Within DFT-LDA, Ti2Se3Te (P-6m2) (on the lattice of Mo2Se3Te) is found to have a calculated band gap Eg of 0.00 eV.
Hg2Sn4Se5Te (P3m1, no. 156) was studied in DFT-LDA, where its calculated band gap Eg equals 0.00 eV.
InGeBi (Cm, no. 8) was studied in HSE06 hybrid DFT, where its calculated band gap Eg equals 0.00 eV.
NbRuCoPt (Pmmm, no. 47) ((001) plane strained biaxially by +3%, remaining dimensions unchanged) was studied in r2SCAN meta-GGA, where its calculated band gap Eg equals 0.00 eV.
MgGa2SnN4 (Pmm2, no. 25) was studied in DFT-LDA, where its calculated band gap Eg equals 0.56 eV.
Within DFT (PBEsol), YB6 (Pm-3m, no. 221) (-1% isotropic strain within the (110) plane) is found to have a calculated band gap Eg of 0.00 eV.
Rb3RhH6 (Fm-3m, no. 225) (at p = 1.5 GPa) was studied in DSH, where its calculated band gap Eg equals 6.21 eV.
Within DFT-LDA, Zn2SnGeP4 (C2, no. 5) (ordered variant in C2) is found to have a calculated band gap Eg of 0.88 eV.
Tl2IrBr5 (P4/mmm, no. 123) was studied in revTPSS, where its calculated band gap Eg equals 0.00 eV.
CdZnSeTe (R3m, no. 160) (constrained to the MgZnSeTe lattice) was studied in HSE06 hybrid DFT, where its calculated band gap Eg equals 0.87 eV.
Ga7As6Sb (R3m, no. 160) was studied in optB88-vdW, where its calculated band gap Eg equals 0.00 eV.
Within optB86b-vdW, CrCo2Sn (Fm-3m, no. 225) is found to have a calculated band gap Eg of 0.00 eV.
Within HSE06 hybrid DFT, Au5Al (P4/mmm, no. 123) is found to have a calculated band gap Eg of 0.00 eV.
Sc2Ge2O7 (P43212, no. 96) was studied in OFR2, where its calculated band gap Eg equals 4.15 eV.
Within DFT (PBEsol), Ca2Fe2Pb2C (C2/m, no. 12) ((001) plane strained biaxially by -4.5%, remaining dimensions unchanged) is found to have a calculated band gap Eg of 0.00 eV.
Within HSE06 hybrid DFT, BaLuCuFeO5 (P4mm, no. 99) (uniaxial ε_[110] = +1.5%, ε⊥ = 0) (remark: not the ground state) is found to have a calculated band gap Eg of 0.00 eV.